Calculated properties

PBE0-D3(BJ) on r²SCAN+rVV10 geometries gives the reaction B-O + H2S → B-SH + H-O of one molecule with one B-O bond in B/P co-doped amorphous silica (3 B and 2 P per 14 Si, Si28B6P4O75 supercell) (single representative site, bond length 1.36 Å, bond angle 137° at the leaving O, nearest neighbors 3 O for the attacked B and 1 B and 1 Si for the leaving O) (remark: the glass is a bond-switching model; the attacked bond doesn't fully break) a theoretical transition-state band gap at Γ of 6.74 eV and a theoretical Γ-point band gap of the product supercell of 6.22 eV.

PBE0-D3(BJ) on r²SCAN+rVV10 geometries gives the reaction Si-O + NH3 → Si-NH2 + H-O of one molecule with one Si-O bond in non-crystalline CaMgSi2O6 (single 1.7 Å bond picked for low TS energy, attacked Si 5-fold coordinated by O, leaving O 2-fold coordinated by Si, bond angle at that O 126°) (remark: a learned potential made the glass) a theoretical band gap at Γ of the host cell before the molecule is added of 6.59 eV, a theoretical HOMO–LUMO gap of the reactant-complex cell at Γ of 6.65 eV, a theoretical transition-state band gap at Γ of 6.46 eV and a theoretical Γ-point band gap of the product supercell of 6.74 eV.